DFT results

At the HSE06 level, a selenium substitutional on oxygen (Se_O) in α-quartz SiO2 (charge -1, spin 1/2, about C1 symmetry, nucleus: O with 2 Si at 1.59 to 1.67 Å, 1.67 Å from the atom with the most spin) (remark: this charge is never the stable one) shows an isotropic ¹⁷O hyperfine coupling a of -18.6 MHz, an axial ¹⁷O hyperfine coupling b (A∥ = a + 2b) of -2.44 MHz, a quadrupole coupling eQVzz/h of ¹⁷O of -5.18 MHz, a field-gradient asymmetry η of 0.26, a net spin on the atom (in its Voronoi cell) of 0.017 electrons and a net s spin on the atom (in its PAW sphere) of 0.002 electrons.

According to HSE06, a carbon substitutional on oxygen (C_O) in ferroelectric orthorhombic HfO2 (charge +3, spin 1/2, on the O site with 4 Hf at a mean 2.18 Å, about C1 symmetry, nucleus: O with 4 Hf at 2.11 to 2.33 Å, 2.71 Å from the atom with the most spin) (remark: the electron may be partly the host's own) has an isotropic ¹⁷O hyperfine coupling a of -19.7 MHz, an axial ¹⁷O hyperfine coupling b (A∥ = a + 2b) of -5.65 MHz, a quadrupole coupling eQVzz/h of ¹⁷O of -0.78 MHz, a field-gradient asymmetry η of 0.84, a net spin on the atom (in its Voronoi cell) of 0.038 electrons and a net s spin on the atom (in its PAW sphere) of 0.002 electrons.